Simulation summary

According to hybrid DFT (HSE06), P on As's site in InAl3As4 (P-43m) (an ordered alloy, with the pure elements as reservoirs) (remark: not checked against measurements) has a midgap formation energy of -0.13 eV, a favored charge state for the Fermi level at the gap center of 0.00 e and a formation energy at the VBM for charge state 0 of -0.13 eV.
At the r2SCAN+rVV10 with HSE06 band edges level, interstitial Mo (Mo_i) in cubic Mg3CdTe4 (#215) (ordered alloy, chemical potentials referenced to the elemental phases) (remark: a lower state may be missing; not checked against measurements) shows a midgap formation energy of 3.54 eV and a favored charge state for the Fermi level at the gap center of 1 e.